Simulation summary

Task: estimate the r2SCAN+U+rVV10 shifted to the HSE06 gap result for Rb2MnSnCl6 in Fm-3m.
Answer: threshold energy for direct absorption of 10 per micrometer 4.00 eV, direct contribution to the absorption coefficient at 589 nm 0.00 per μm and ideal solar conversion efficiency of a 0.5 micron thick PV cell without phonon-assisted absorption 1.0 %

Q: What does r2SCAN shifted to the HSE06 gap give for Ra2GdNpO6 in Fm-3m?
A: The threshold energy for direct absorption of 10 per micrometer is 5.25 eV, the direct contribution to the absorption coefficient at 589 nm is 0.00 per μm and the ideal solar conversion efficiency of a 0.5 micron thick PV cell without phonon-assisted absorption is 1.1 %.

Task: estimate the r2SCAN+U shifted to the HSE06 gap result for Sr2NiTeO6 in Fm-3m.
Answer: threshold energy for direct absorption of 10 per micrometer 4.79 eV, direct contribution to the absorption coefficient at 589 nm 0.00 per μm and ideal solar conversion efficiency of a 0.5 micron thick PV cell without phonon-assisted absorption 0.0 %

Q: What does r2SCAN+rVV10 shifted to the HSE06 gap give for Cs2CuScCl6 in Fm-3m?
A: The threshold energy for direct absorption of 10 per micrometer is 4.38 eV, the direct contribution to the absorption coefficient at 589 nm is 0.00 per μm and the ideal solar conversion efficiency of a 0.5 micron thick PV cell without phonon-assisted absorption is 0.2 %.